With DFT (r2SCAN), we obtain for the Sr4SeS3 (110) surface (space group Pm-3m) a surface energy of 0.7 J/m2.
With AMSET without the carriers' screening of phonons (r²SCAN's bands fitted to HSE06's, with spin-orbit coupling), we obtain for Ga2SiSe (space group I-42d) a mobility of holes at 600 K by AMSET of 42 cm²/(V s), a peak power factor with holes at 600 K by AMSET of 47.1 μW/(cm K²), a Seebeck coefficient with 10¹⁹ holes per cm³ at 600 K by AMSET of 449 μV/K, a peak figure of merit with holes at 600 K for an assumed lattice of 1.18, a mobility of holes at 600 K by AMSET along the second-best axis of 43 cm²/(V s) and a rate at which polar phonons scatter holes in the pure crystal at 600 K of 63.7 per ps.